{"formula": "CsLiHfSe3", "sg": "Cmcm", "xc": "r²SCAN+rVV10", "Vzz at the Cs nucleus [×10²¹ V/m²]": 9.03, "Cs quadrupolar asymmetry parameter ηQ": 0.27, "size of the Cs NMR quadrupolar coupling CQ [MHz]": 0.749, "highest ν_NQR(Cs) [MHz]": 0.159, "Vzz at the Li nucleus [×10²¹ V/m²]": -0.019, "Li quadrupolar asymmetry parameter ηQ": 0.08}
{"formula": "KNa2LiFe2Ti2Si8O24", "sg": "Cc", "xc": "r²SCAN+U", "electron occupation of the 3p subshell per silicon atom": 0.9, "VBM-referenced center of mass of the occupied Si 3p partial DOS [eV]": -6.95, "electron occupation of the 2p subshell per oxygen atom": 5.1, "VBM-referenced center of mass of the occupied O 2p partial DOS [eV]": -5.00}
{"formula": "RbLiZnS2", "sg": "I-4m2", "xc": "r²SCAN shifted to the HSE06 gap", "refractive index n (λ → ∞)": 2.05, "electronic contribution to the dielectric constant": 4.20, "real refractive index (589 nm)": 2.12, "optical anisotropy Δn in the long-wavelength limit": 0.051, "optical anisotropy Δn (589 nm)": 0.060, "Abbe coefficient": 20}
{"formula": "YZrNi2", "sg": "Amm2", "xc": "r2SCAN meta-GGA", "resistivity–mean free path product along the worst axis [×10⁻¹⁶ Ω m²]": 15.0}